First-principles data

When a Si atom (in SiH2; bonded to 2 H, and to 2 O of the surface) of the adsorbed product of the step O-H* + O-SiH2I* → (O)2SiH2* + HI (earlier: SiH2I2 binds at O-H and loses I as HI) on a-SiO2 functionalized with OH at 4.1 groups/nm² (areal coverage of 0.69 per square nanometer) is calculated with r2SCAN on r2SCAN+rVV10 geometries (remark: one small patch, and a learned potential made the glass; the surface is metastable, as it has a lower form; the product may have lower forms), the Bader charge of Si (ground state) is 2.96 e, the Bader charge of Si (with the core hole, counting its charge) is 2.61 e and the adsorbate's gain of Bader electrons with the core hole (which overstates the charge transfer) is 0.42.
When a surface Si atom (bonded to 3 Si, and to Si of the adsorbate; 0.3 Å below the adsorbate-free surface's top heavy atom) beside reacted Si2Cl6 (split into Cl5Si2 (on Si) and Cl (on Si)) on clean Si(100)-p(2×2) with buckled dimers (areal coverage of 0.85 per square nanometer) is calculated with r2SCAN on r2SCAN+rVV10 geometries (remark: other products may be lower), the Bader charge of Si (ground state) is 0.23 e and the Bader charge of Si (with the core hole, counting its charge) is -1.44 e.